First-principles data

At the PBEsol (partly with r2SCAN force constants) + T-matrix and Boltzmann transport level, an erbium-for-tin substitution in tetragonal rutile SnO2 (charge state -1, free-carrier scattering neglected, defect concentration 1 × 10²⁰ cm⁻³, directionally averaged) (remark: the same calculation in r2SCAN missed its lab check on dopants that give free carriers; the defect's scattering is probably a little low) shows a phonon thermal conductivity at 200 K of 44.4 W/m-K, a phonon thermal conductivity at 400 K of 22.3 W/m-K and a phonon thermal conductivity at 600 K of 14.8 W/m-K.
According to HSE06 (partly with r2SCAN force constants) + T-matrix and Boltzmann transport, a lithium-for-indium substitution in rhombohedral GaInZnO4 [R3m, rhombohedral] (orientationally averaged, ordered configuration, 1×10²⁰ cm⁻³ defects in the -2 charge state, without scattering by free carriers) (remark: the same calculation in r2SCAN missed its lab check on dopants that give free carriers; the defect's scattering is probably a little low; the real, disordered material conducts heat much less well; rough, as an atom is too loosely held to be harmonic) has a phonon thermal conductivity at 200 K of 30.4 W/m-K, a phonon thermal conductivity at 400 K of 14.6 W/m-K and a phonon thermal conductivity at 600 K of 9.69 W/m-K.
At the r2SCAN + T-matrix and Boltzmann transport level, a lead-for-silicon substitution in beta-SiC (1 × 10²⁰ neutral defects per cubic centimeter) (remark: this method missed its lab check) shows a phonon thermal conductivity at 200 K of 206 W/m-K, a phonon thermal conductivity at 400 K of 148 W/m-K and a phonon thermal conductivity at 600 K of 112 W/m-K.
According to PBEsol (partly with r2SCAN force constants) + T-matrix and Boltzmann transport, an iron interstitial in cubic diamond (C) (1×10^20 uncharged defects per cm³, each with 2 unpaired electrons) (remark: the same calculation in r2SCAN missed its lab check; leaves out scattering by the defect's spin or reorientation; from a small supercell, whose images affect the defect strongly) has a phonon thermal conductivity at 200 K of 735 W/m-K, a phonon thermal conductivity at 400 K of 343 W/m-K and a phonon thermal conductivity at 600 K of 302 W/m-K.
According to r2SCAN + T-matrix and Boltzmann transport, a phosphorus-for-magnesium substitution in MgO (1E20 defects/cc, defect charge +1, free-carrier scattering off) (remark: this method missed its lab check on dopants that give free carriers; the defect's scattering is probably a little low) has a phonon thermal conductivity at 200 K of 59.3 W/m-K, a phonon thermal conductivity at 400 K of 30.4 W/m-K and a phonon thermal conductivity at 600 K of 20.4 W/m-K.
According to r2SCAN + T-matrix and Boltzmann transport, interstitial O in wurtzite AlN [P63mc] (charge -2, no free-carrier scattering, 1e20 defects/cm³, averaged over directions) (remark: this method missed its lab check on dopants that give free carriers; the defect's scattering is probably a little low) has a phonon thermal conductivity at 200 K of 166 W/m-K, a phonon thermal conductivity at 400 K of 95.5 W/m-K and a phonon thermal conductivity at 600 K of 70.7 W/m-K.
At the PBEsol (partly with r2SCAN force constants) + T-matrix and Boltzmann transport level, a tin-for-gallium substitution in GaN (charge state +1, free-carrier scattering neglected, defect concentration 1 × 10²⁰ cm⁻³, directionally averaged) (remark: the same calculation in r2SCAN missed its lab check on dopants that give free carriers; the defect's scattering is probably a little low) shows a phonon thermal conductivity at 200 K of 230 W/m-K, a phonon thermal conductivity at 400 K of 116 W/m-K and a phonon thermal conductivity at 600 K of 78.0 W/m-K.
At the PBEsol (partly with r2SCAN force constants) + T-matrix and Boltzmann transport level, selenium on a lattice site in Si (1E20 defects/cc, defect charge +2, free-carrier scattering off) (remark: the same calculation in r2SCAN missed its lab check on dopants that give free carriers; from a small supercell, whose images affect the defect strongly) shows a phonon thermal conductivity at 200 K of 114 W/m-K, a phonon thermal conductivity at 400 K of 57.2 W/m-K and a phonon thermal conductivity at 600 K of 38.9 W/m-K.
At the PBEsol (partly with r2SCAN force constants) + T-matrix and Boltzmann transport level, interstitial N in zinc-blende GaAs [F-43m] (charge -1, no free-carrier scattering, 1e20 defects/cm³) (remark: the same calculation in r2SCAN missed its lab check on dopants that give free carriers; the defect's scattering is probably a little low; from a small supercell, whose images affect the defect strongly; rough, as it relaxed to another structure than r2SCAN's; that move may be an artifact of one k-point; rough, as its distortion may be an artifact of one k-point) shows a phonon thermal conductivity at 200 K of 23.6 W/m-K, a phonon thermal conductivity at 400 K of 13.9 W/m-K and a phonon thermal conductivity at 600 K of 9.91 W/m-K.
At the HSE06 (partly with r2SCAN force constants) + T-matrix and Boltzmann transport level, a chromium-for-aluminum substitution in corundum (Al2O3) (charge q = 0, 2S = 3, n_def = 1×10²⁰ cm⁻³, direction-averaged) (remark: the same calculation in r2SCAN missed its lab check; leaves out scattering by the defect's spin or reorientation) shows a phonon thermal conductivity at 200 K of 65.9 W/m-K, a phonon thermal conductivity at 400 K of 24.7 W/m-K and a phonon thermal conductivity at 600 K of 15.9 W/m-K.
At the HSE06 (partly with r2SCAN force constants) + T-matrix and Boltzmann transport level, an antimony-for-arsenic substitution in AlAs (1 × 10²⁰ neutral defects per cubic centimeter) (remark: the same calculation in r2SCAN missed its lab check) shows a phonon thermal conductivity at 200 K of 73.8 W/m-K, a phonon thermal conductivity at 400 K of 40.5 W/m-K and a phonon thermal conductivity at 600 K of 28.0 W/m-K.
According to PBEsol (partly with r2SCAN force constants) + T-matrix and Boltzmann transport, a lead-for-indium substitution in InP (1E20 defects/cc, defect charge +1, free-carrier scattering off) (remark: the same calculation in r2SCAN missed its lab check on dopants that give free carriers; the defect's scattering is probably a little low) has a phonon thermal conductivity at 200 K of 35.5 W/m-K, a phonon thermal conductivity at 400 K of 19.0 W/m-K and a phonon thermal conductivity at 600 K of 12.5 W/m-K.
At the HSE06 (partly with r2SCAN force constants) + T-matrix and Boltzmann transport level, a vacancy on Ge's site in zinc-blende GeSi [F-43m] (ordered model, charge +2, no free-carrier scattering, 1e20 defects/cm³) (remark: the same calculation in r2SCAN missed its lab check on dopants that give free carriers; from a small supercell, whose images affect the defect strongly; the real, disordered material conducts heat much less well; a lower structure may have been missed; this charge state may not be the stable one; rough, as an atom is too loosely held to be harmonic) shows a phonon thermal conductivity at 200 K of 28.7 W/m-K, a phonon thermal conductivity at 400 K of 19.4 W/m-K and a phonon thermal conductivity at 600 K of 15.7 W/m-K.
At the r2SCAN + T-matrix and Boltzmann transport level, a chromium-for-beryllium substitution in bromellite (BeO) (q = -1, S = 5/2, n_def = 1×10²⁰ cm⁻³, without phonon–carrier scattering, orientational average) (remark: this method missed its lab check on dopants that give free carriers; the defect's scattering is probably a little low; leaves out scattering by the defect's spin or reorientation) shows a phonon thermal conductivity at 200 K of 192 W/m-K, a phonon thermal conductivity at 400 K of 121 W/m-K and a phonon thermal conductivity at 600 K of 87.6 W/m-K.
At the PBEsol (partly with r2SCAN force constants) + T-matrix and Boltzmann transport level, Nb on Si's site in beta-Si3N4 [P63/m] (charge +1, no free-carrier scattering, 1e20 defects/cm³, averaged over directions) (remark: the same calculation in r2SCAN missed its lab check on dopants that give free carriers; the defect's scattering is probably a little low; may not be converged in the phonon mesh; this method makes the pure crystal's conductivity far too high) shows a phonon thermal conductivity at 200 K of 85.5 W/m-K, a phonon thermal conductivity at 400 K of 51.8 W/m-K and a phonon thermal conductivity at 600 K of 37.9 W/m-K.
At the HSE06 (partly with r2SCAN force constants) + T-matrix and Boltzmann transport level, a vacancy on O's site in m-HfO2 (O site with CN = 3, q = +2, defect conc. 1E20/cm3, excl. free-carrier scattering, direction-averaged) (remark: the same calculation in r2SCAN missed its lab check on dopants that give free carriers; the defect's scattering is probably a little low; the host's anharmonic force constants fit less well than usual; a lower structure may have been missed; this charge state may not be the stable one) shows a phonon thermal conductivity at 200 K of 15.8 W/m-K, a phonon thermal conductivity at 400 K of 8.25 W/m-K and a phonon thermal conductivity at 600 K of 5.79 W/m-K.